Computed values

rev-vdW-DF2 run on reaction of adsorbed NH with adsorbed O to give adsorbed OH and adsorbed N on Si-terminated PtSi(011) (lattice constants b < a < c) (remark: the barrier may be too low, as DFT didn't follow the whole path) finished: N-H bond length in the transition state (breaking bond) = 1.39 Å, H–O distance in the transition state, forming bond = 1.18 Å, TS imaginary mode frequency with a frozen slab (absolute value) = 1098 1/cm, net charge on the adsorbate at the saddle point (Bader partitioning) = -2.25 e, zero-point energy correction to the forward activation energy = -0.13 eV